compound	symmetry	method	remark	result
orthorhombic Fe4Co2PtNi3	No. 38	BEEF-vdW	-	net magnetic moment μ 1.6 μB per atom
triclinic C16H16N2Se4	No. 2	r2SCAN+D3(BJ)+SOC	-	theoretical direct gap Eg,dir 1.504 eV
rhombohedral Sn2Pb11Si	No. 160	SOGGA	doubtful: it includes the strain energy of another functional's geometry	ΔHf 0.4 eV atom⁻¹
orthorhombic ZrTi5AlAs2	No. 38	HSE06	-	theoretical electronic band gap 0.0 eV